* Al1 In5 N4 P2 in P3m1: GAM (remark: doubtful: it includes the strain energy of another functional's geometry) energy of formation 0.31 eV/atom
* B7 N5 P2 in R3m: PBEsol+D3(BJ) (remark: doubtful: it includes the strain energy of another functional's geometry) energy of formation -0.72 eV/atom
* Ru4Ir5 in I4/mmm: HSE06 (remark: doubtful: it includes the strain energy of another functional's geometry) energy of formation -0.02 eV/atom
* Pt1 S6 Sn2 in C2/m: r2SCAN+D3(BJ)-ATM (remark: doubtful: it includes the strain energy of another functional's geometry) energy of formation -0.59 eV/atom